rev-vdW-DF2//r2SCAN+rVV10 gives the reaction In-O-H* + Ti(OMe)4 → In-O-Ti(OMe)3* + MeOH (next cycle's ligand exchange; following O-H* + InMe3 → O-InMe2* + CH4 and then O-InMe2* + H2O → O-InMe(OH)* + CH4 and then O-InMe(OH)* + H2O → O-In(OH)2* + CH4; the grafted In is bonded to one O and one OH of the surface) on hydroxylated α-cristobalite SiO2(101) (single silanols, 4.9 OH/nm²) (periodic cell with a 1.63 nm² cross section) (remark: r2SCAN+rVV10 missed its lab check on barriers; the starting surface has a lower form) an activation barrier (from the adsorbed state) of 0.86 eV, a transition-state energy (relative to the separated reactants) of -0.95 eV, a reverse barrier (from the adsorbed products) of 0.47 eV and an overall barrier (largest rise from any state to a later one, desorption included) of 1.46 eV.